DFT results

Calculations on Hg2CdSe3 in Cc with HSE yield a calculated electronic band gap of 0.3 eV.

Calculations on In2S5 in C2/c with HSE06+D3 yield a calculated electronic band gap of 2.0 eV.